Calculated properties

Ge2BiSb3Te8 (space group Pm, no. 6), freestanding sheet, 1 layer thick | HSE06@PBE (remark: doubtful) | E_vac − E_VBM: 5.3 eV
Ca2SiO4 (space group C2/c, no. 15), (001) slab, thickness t = 11.9 Å | r2SCAN | E_vac − E_VBM: 6.8 eV